Calculated properties

amorphous oxide with a metal composition of In:Ga:Zn = 5:1:3, In atom (bonded to 5 O; to 6 O without the defect; 2.89 Å from the defect) at interstitial H (charge -1; as H on metal; nearest metals Zn at 1.7 Å, In at 1.9 Å, In at 2.9 Å, Zn at 3.1 Å and In at 3.5 Å) | LAK on r2SCAN geometries (remark: such values missed their lab check, which had only other elements; a learned potential made the glass; usually not the lowest form at this charge; includes a lasting rearrangement of the glass) | nuclear quadrupole interaction constant C_Q(¹¹⁵In): 304 MHz
InGaZnO4 (amorphous, quench rate = 270 K/ps), In atom (bonded to 6 O; 2.77 Å from the defect) at interstitial H (charge +1; as a hydroxyl; nearest metals Ga at 2.3 Å, Ga at 2.7 Å, Zn at 2.7 Å, In at 2.8 Å and Zn at 3.0 Å) | HSE06 on r2SCAN geometries (remark: such values missed their lab check, which had only other elements; a learned potential made the glass) | nuclear quadrupole interaction constant C_Q(¹¹⁵In): -214 MHz
amorphous In-Ga-Zn oxide (In:Ga:Zn = 1:1:2), In atom (bonded to 3 O and 1 H; to 4 O without the defect; 1.80 Å from the defect) at an O vacancy holding two H (charge +2; as one H on metal and a hydroxyl; the missing O was bonded to 1 In, 1 Ga and 2 Zn; nearest metals In at 2.0 Å, Zn at 2.2 Å, Zn at 2.4 Å, Ga at 2.6 Å and Zn at 3.5 Å) | DFT (r2SCAN) (remark: such values missed their lab check, which had only other elements; a learned potential made the glass; includes a lasting rearrangement of the glass; the sign means little, as η is near 1) | nuclear quadrupole interaction constant C_Q(¹¹⁵In): 112 MHz | ηQ: 0.90
amorphous In-Ga-Zn oxide (In:Ga:Zn = 3:2:1), In atom (bonded to 5 O; to 6 O without the defect; 2.38 Å from the defect) at an O vacancy (charge +2; the missing O was bonded to 4 In; nearest metals In at 2.4 Å, In at 2.6 Å, In at 2.6 Å, In at 2.7 Å and Ga at 3.8 Å) | DFT (r2SCAN) (remark: such values missed their lab check, which had only other elements; a learned potential made the glass) | nuclear quadrupole interaction constant C_Q(¹¹⁵In): 251 MHz | ηQ: 0.28
a-InZnO (In:Zn = 5:1), In atom (bonded to 5 O; to 4 O without the defect; 3.18 Å from the defect) at interstitial H (charge -1; as H on metal; nearest metals In at 1.9 Å, In at 2.3 Å, Zn at 2.6 Å, Zn at 2.9 Å and In at 3.2 Å) | LAK on r2SCAN geometries (remark: such values missed their lab check, which had only other elements; a learned potential made the glass; usually not the lowest form at this charge) | nuclear quadrupole interaction constant C_Q(¹¹⁵In): 117 MHz
amorphous oxide with a metal composition of In:Ga:Zn = 10:1:1, In atom (bonded to 5 O at 2.08 to 2.32 Å), no defects, quench #2 | HSE06 on r2SCAN geometries (remark: such values missed their lab check, which had only other elements; a learned potential made the glass) | nuclear quadrupole interaction constant C_Q(¹¹⁵In): 371 MHz
amorphous oxide with a metal composition of In:Ga:Zn = 3:1:2, In atom (bonded to 6 O; 3.56 Å from the defect) at an O vacancy (charge +2; the missing O was bonded to 3 In and 1 Ga; nearest metals Ga at 2.2 Å, In at 2.3 Å, In at 2.4 Å, In at 2.5 Å and Zn at 3.2 Å) | LAK on r2SCAN geometries (remark: such values missed their lab check, which had only other elements; a learned potential made the glass) | nuclear quadrupole interaction constant C_Q(¹¹⁵In): 190 MHz
amorphous oxide with a metal composition of In:Ga:Zn = 2:1:2, In atom (bonded to 6 O; 3.47 Å from the defect) at interstitial H (charge -1; as H on metal; nearest metals Zn at 1.7 Å, Zn at 1.7 Å, In at 2.7 Å, In at 3.2 Å and Zn at 3.4 Å) | HSE06 on r2SCAN geometries (remark: such values missed their lab check, which had only other elements; a learned potential made the glass; usually not the lowest form at this charge) | nuclear quadrupole interaction constant C_Q(¹¹⁵In): -243 MHz
amorphous oxide with a metal composition of In:Ga:Zn = 1:4:1, In atom (bonded to 6 O at 2.10 to 2.50 Å), no defects, quench #1 | DFT (r2SCAN) (remark: such values missed their lab check, which had only other elements; a learned potential made the glass) | nuclear quadrupole interaction constant C_Q(¹¹⁵In): -242 MHz | ηQ: 0.87
amorphous oxide with a metal composition of In:Ga:Zn = 2:1:1, In atom (neighbours O at 2.05, 2.07, 2.07 and 2.10 Å; nearest metal Ga at 2.98 Å; 2.12 Å from the defect) at an O vacancy (charge +2; the missing O was bonded to 4 In; nearest metals In at 2.1 Å, In at 2.2 Å, In at 2.6 Å, In at 2.9 Å and In at 3.5 Å) | DFT (r2SCAN) (remark: such values missed their lab check, which had only other elements; a learned potential made the glass) | nuclear quadrupole interaction constant C_Q(¹¹⁵In): 251 MHz | ηQ: 0.37
amorphous In-Ga-Zn oxide (In:Ga:Zn = 4:2:3), In atom (with a share of the trapped electrons; neighbours O at 2.11, 2.18, 2.35, 2.42 and 2.43 Å; nearest metal Ga at 2.90 Å; 1.76 Å from the defect) at an O vacancy (charge 0; the missing O was bonded to 2 In and 1 Ga; nearest metals Ga at 1.6 Å, In at 1.8 Å, In at 1.9 Å, In at 3.1 Å and Ga at 3.3 Å) | LAK on r2SCAN geometries (remark: such values missed their lab check, which had only other elements; a learned potential made the glass) | nuclear quadrupole interaction constant C_Q(¹¹⁵In): -222 MHz | ηQ: 0.84
amorphous In2O3, In atom (bonded to 5 O at 2.09 to 2.16 Å), defect-free, quenched sample 3 | DFT (r2SCAN) (remark: such values missed their lab check, which had only other elements; a learned potential made the glass; the sign means little, as η is near 1) | nuclear quadrupole interaction constant C_Q(¹¹⁵In): -187 MHz | ηQ: 0.95